Simulation summary

Crystal, Space group, Method, Remark, Result
SrNpBr6, R-3, r²SCAN+U, -, average net Bader charge per Sr atom 1.62 e; average net Bader charge per Np atom 2.20 e; average net Bader charge per Br atom -0.64 e
tetragonal Ca2CuZn3Ga4, P-4m2, r2SCAN meta-GGA, -, second-order elastic constant C11 113 GPa; second-order elastic constant C12 24.9 GPa; second-order elastic constant C13 57.1 GPa; second-order elastic constant C33 103 GPa; second-order elastic constant C44 31.3 GPa; second-order elastic constant C66 30.8 GPa
orthorhombic La2Rh2Ga, Cmce, r2SCAN meta-GGA, -, volume-specific absorption cross-section σ_abs/V of a small sphere in H₂O (400–700 nm) 13 μm²/μm³; volume-specific absorption cross-section σ_abs/V of a small sphere in H₂O (700–1350 nm) 5.4 μm²/μm³
trigonal Rb3Ag2NpBr9, P-3m1, r²SCAN+rVV10 shifted to the HSE06 gap, -, calculated absorption onset relative to the band gap 0.09 eV; direct-transition absorption onset at α = 10 × 10⁴ cm⁻¹ 1.50 eV; absorption coefficient at 589 nm from direct transitions 2.4 per μm; maximum theoretical PV efficiency for a 0.5-micrometer-thick absorber (direct absorption only) 29.8 %
monoclinic Ho4B6O15, C2/c, r2SCAN meta-GGA, 4f levels left out, energy above hull (E_hull) 32 meV atom⁻¹; calculated density 6.83 g cm⁻³
orthorhombic LaHgSi, Cmcm, r2SCAN meta-GGA, -, (ρλ)_max (worst transport axis) 32.1 ×10⁻¹⁶ Ω m²
orthorhombic TbTe3, Cmcm, r²SCAN+rVV10, -, second-order elastic constant C11 106 GPa; second-order elastic constant C12 12.5 GPa; second-order elastic constant C13 70.7 GPa; second-order elastic constant C22 60.0 GPa; second-order elastic constant C23 11.8 GPa; second-order elastic constant C33 108 GPa
monoclinic V2Zn, P2_1/m, r2SCAN meta-GGA, -, principal EFG component V_zz at the Zn site 3.89 ×10²¹ V/m²; Zn quadrupolar asymmetry parameter η_Q 0.28; absolute value of eQV_zz/h at the zinc nucleus 11.5 MHz; position of the highest-frequency peak in the zinc NQR spectrum 3.39 MHz